## tetragonal scheelite bismuth vanadate
r2SCAN results
1D u_rms(Bi) at 298 K: 0.102 Å
1D u_rms(V) at 298 K: 0.072 Å
1D u_rms(O) at 298 K: 0.099 Å